{"compound": "Ru(PF3)2 on Ru(0001)", "method": "r2SCAN+rVV10//rev-vdW-DF2", "remark": "the same calculation in rev-vdW-DF2 missed its lab check", "formation energy (against Ru(s), HF(g), PH3(g) and H2(g)) [eV]": -5.29}